First-principles data

When Co migration by the vacancy mechanism in Ta2C in P-3m1 (on Ta's site, paired with a vacancy of Ta) is calculated with PBEsol on r²SCAN geometries, the magnetic moment of Co in the lowest-energy state is 0.0 μB.
We ran DFT (r2SCAN) on cobalt on the silicon site (Co_Si) in titanium silicide (Ti5Si3) in P63/mcm, no. 193 and found that its Co magnetic moment is 1.12 μB, its V_rel is -1.7 Å^3, its minimum Co-Ti distance is 2.57 Å and its minimum Co-Si distance is 2.91 Å.